{"compound": "ordered In0.5Al0.5Se", "space_group": "I4/mcm", "method": "HSE06", "calculated band gap [eV]": 0.1}
{"compound": "Mg4Sc5In3S16", "space_group": "P2", "method": "an optimally tuned hybrid (PBE-based)", "tuned share of exact exchange at short range [%]": 31.1, "spread of the Wannier function that it's tuned on [Å²]": 2.08}
{"compound": "brookite TiO2", "space_group": "Pbca", "method": "r2SCAN", "density [g/cm³]": 4.12, "energy above competing phases [meV/atom]": -146, "cohesive energy [eV/atom]": 6.78, "measured": "density = 4.14 g/cm³ (brookite); TiO2 (phase not stated): cohesive energy = 6.59 eV per atom (atomization enthalpy at 298 K, from measured heats, thermochemical cycle)"}
{"compound": "CuNi2S3", "space_group": "R3m", "method": "r2SCAN", "largest atomic moment [μB]": 1.16, "magnetisation [T]": 0.00, "size of the spin polarisation at Fermi level [%]": 0.00}